Computed values

Q: What does rev-vdW-DF2 give for the reaction Ru(CH2CHCHCH)(PhEt)* → Ru(PhEt)* + CH2CHCHCH* on Ru(0001) (PhEt: ethylbenzene)?
A: The breaking Ru-C bond distance at the TS is 2.63 Å, the magnitude of the TS imaginary frequency with the slab atoms held fixed is 98 cm^-1, the net Bader charge of the adsorbate at the transition state is -0.31 e and the ΔZPE‡ (forward) is -0.02 eV.

Q: What does rev-vdW-DF2 give for the reaction Ru(acac)2(CO)2* → Ru(acac)2(CO)* + CO* on Al-terminated RuAl(100) (acac: acetylacetonate) (remark: the barrier may be far too high, as the path may not begin at the reactant's lowest pose)?
A: The breaking Ru-C bond distance at the TS is 2.56 Å, the magnitude of the TS imaginary frequency with the slab atoms held fixed is 141 cm^-1, the net Bader charge of the adsorbate at the transition state is -3.52 e and the ΔZPE‡ (forward) is -0.11 eV.